| crystal | symmetry | system | functional | remark | result |
|---|---|---|---|---|---|
| RhNiP | F-43m | - | PET-OMat-S (machine-learned potential) | - | incompressibility 207 GPa |
| Mg4HgS2Se3 | R3m | +3.6% shear strain between [11-20] and [0001] | BEEF-vdW | - | strain-induced change in total energy 1.483 meV/atom; shear stress σ_s 0.521 GPa |
| Li2ScGaTe4 | I-4 | - | PET-OMat-S (machine-learned potential) | - | incompressibility 24 GPa |
| CaLa2InS | P4/mmm | - | SevenNet-0 (machine-learned potential) | without LO-TO splitting | highest optical phonon frequency at Γ 360 1/cm |
| NaAg2ScCl6 | R-3 | - | PBEsol | - | formation energy per atom -1.42 eV/atom |
| AgCNTe | Cm | - | PET-MAD-S 1.6 (machine-learned potential) | - | maximum zone-centre vibrational frequency of the computational cell 2179 1/cm |
| Bi2N | I41/amd | - | r²SCAN+rVV10 | doubtful: it includes the strain energy of another functional's geometry | formation energy per atom 0.60 eV/atom |
| Rb2MgCdAs2 | P-4m2 | - | LDA | - | electron band mass 0.08 m_0 |
| Ca3Ag2 | Immm | - | HSE06 | - | electronic DOS in a window of about ±0.2 eV centered on the Fermi energy 0.579 states/eV per atom |
| CaTaN2 | R-3m | - | PBEsol+SOC | - | calculated energy gap 0.00 eV |
| RbAgBr2 | P4/nmm | - | PBEsol+D3(BJ) | - | cell volume per atom 30.7 Å³/atom |
| Rb2AuAgSe2 | C2/m | - | PBE0 | - | calculated energy gap 3.10 eV |